Calculated properties

CNbTa (P31m) was studied in r2SCAN, where its density of states within about 0.2 eV of the Fermi level equals 0.357 states/eV per atom.